{"compound": "Mg2In2Se3Te2", "space_group": "P-3m1, trigonal", "method": "BEEF-vdW", "average electron effective mass [m_0]": 0.13}